Calculated properties

At the HSE06 ΔSCF on r²SCAN+rVV10 geometries level, a surface In atom (bonded to 3 P, and to In of the adsorbate; level with the adsorbate-free surface's top heavy atom) beside reacted InMe3 (split into C2H6In (on In and P) and CH3 (on P)) on clean InP(110) surface (0.68 nm⁻² coverage) (remark: its lab check passed, but had no case like this; its calibration, in a metal, may not carry over; other products may be lower) shows a binding energy Eb of the indium 3d5/2 level with respect to the vacuum level of the surface without adsorbates (calibrated to one measured line) of 448.64 eV.